Simulation summary

At the PBEsol level, a (110)-oriented film of intermetallic CaLaCd₂ (approximately 11 Å thick) shows a density of states within about 0.2 eV of the Fermi level of 0.783 states/eV per atom. According to WC, a (001) film of Ni2GeSi (about 12 Å thick (on the ordered crystal's own axes), with Hf for the outermost Ge) has a density of states within about 0.2 eV of the Fermi level of 0.525 states/eV per atom. According to PBEsol, a (101̄0) slab of zirconium titanium nitride ZrTi₂N₃ (P3̄m1, no. 164) (10.7 Å thin film) has a density of states within about 0.2 eV of the Fermi level of 0.479 states/eV per atom. At the PBEsol level, the Ti₄CS (100) surface (I4̄m2, no. 119) (4.5 Å thin film) shows a density of states within about 0.2 eV of the Fermi level of 0.795 states/eV per atom. At the PBEsol level, B2 NiAl shows a density of states within about 0.2 eV of the Fermi level of 0.427 states/eV per atom and a mean Fermi velocity of 6.888 10⁵ m/s. According to PBEsol, ordered MnSi₀.₅Ge₀.₅ (P2₁, no. 4) has a density of states within about 0.2 eV of the Fermi level of 0.684 states/eV per atom, a spin polarisation near the Fermi level of -42.50 % and a largest spin moment on one atom of 1.081 μB. According to PBE, a (110)-oriented film of intermetallic LiAl (approximately 11 Å thick) has a density of states within about 0.2 eV of the Fermi level of 0.242 states/eV per atom. At the PBE level, a (010) film of TiSi (about 8 Å thick, with Hf for the outermost Ti) shows a density of states within about 0.2 eV of the Fermi level of 0.648 states/eV per atom. At the PBEsol level, SnSb (I-4m2) shows a density of states within about 0.2 eV of the Fermi level of 0.520 states/eV per atom. At the LDA level, a 2D sheet of iron selenide FeSe (P4/nmm, no. 129) (thickness of 2 layers) (remark: doubtful) shows a density of states within about 0.2 eV of the Fermi level of 0.731 states/eV per atom. According to PBEsol, the intermetallic NiFe (001) surface (C2/m, no. 12) (4.3 Å thin film) has a density of states within about 0.2 eV of the Fermi level of 1.057 states/eV per atom, a spin polarisation near the Fermi level of -67.22 % and a largest spin moment on one atom of 2.874 μB. At the r²SCAN level, a (100) slab of copper thallium selenide Cu₂TlSe₂ (I4/mmm, no. 139) (5.7 Å thin film) shows a density of states within about 0.2 eV of the Fermi level of 0.532 states/eV per atom.